DD-PBE0 on HSE06 geometries predicts that In on Sn's site in rutile SnO2 in P42/mnm (charge +1, spin 1, about C2v symmetry, nucleus: Sn with 6 O at 2.01 to 2.18 Å, 2.18 Å from the atom with the most spin, mean of 2 alike) (remark: the isotropic part lacks core polarization) has an isotropic ¹¹⁹Sn hyperfine coupling constant A_iso of 54.7 MHz and an anisotropic ¹¹⁹Sn hyperfine coupling constant b (A∥ = a + 2b) of 2.76 MHz.